Computed values

formula	symmetry	theory	magnetic moment [Bohr magnetons per atom]
tetragonal RbCu4Se3	No. 123	PBEsol	0.00
tetragonal Cd2ZrO4	No. 95	HSE06	0.00